Simulation summary

monoclinic CaYO4 (calcium yttrium oxide) (Cm) by DFT (r2SCAN) -> E_form -2.56 eV/atom
tetragonal MgLaZn2In intermetallic (I-4m2), (100) surface, slab thickness = 4.4 Å by HSE12+SOC -> near-Fermi-level density of states (DOS, window half-width ≈ 0.2 eV) 0.644 states/eV per atom